r2SCAN+rVV10 predicts that Er(OH)Se (space group No. 62) has an enthalpy of formation of -2.23 eV/atom.

r2SCAN predicts that the (100) facet of W4Mo intermetallic (space group No. 87) has a work function Φ of 3.99 eV.

r2SCAN predicts that YScTi2Fe6Al2 (space group No. 6) has a magnetic moment per atom of 0.00 Bohr magnetons per atom.

r2SCAN+U gives the thulium copper oxide Tm2CuO4 (space group No. 139) (remark: 4f levels left out) a theoretical Eg^dir of 1.67 eV.

r2SCAN+rVV10 predicts that V3As2Se3 (space group No. 1) has a largest site-resolved magnetic moment of 2.22 μ_B and a saturation magnetisation μ_0M_s of 0.00 T.

r2SCAN+rVV10 predicts that GaGeF7 (space group No. 74) has an enthalpy of formation of -2.74 eV/atom.

r2SCAN predicts that SrZn intermetallic (space group No. 63) (remark: the magnetic order is undecided) has a magnetic moment per atom of 0.07 Bohr magnetons per atom.

r2SCAN gives B5C2N5 (space group No. 156) a B0 of 396 GPa.

r2SCAN+rVV10 gives Sc3Si4Bi3 (space group No. 12) an enthalpy of formation of -0.47 eV/atom.

r2SCAN predicts that Mn12RuSn3 (space group Im-3m) has a crystal density of 7.47 g cm⁻³, a cohesive energy (E_coh) of 3.49 eV/atom and a DOS at EF of 0.502 per eV per atom.

r2SCAN+rVV10 predicts that the (01-13) ScZnPS surface (space group No. 156) has an E_surf of 0.85 J/m2.

r2SCAN gives the (21-31) C40 VSi2 surface an E_surf of 2.22 J/m2.